Simulation summary

Crystal, Symmetry, Theory, Magnetic moment per atom [μB per atom]
monoclinic Th5SiSe5, "C2/m, no. 12", r²SCAN, 0.00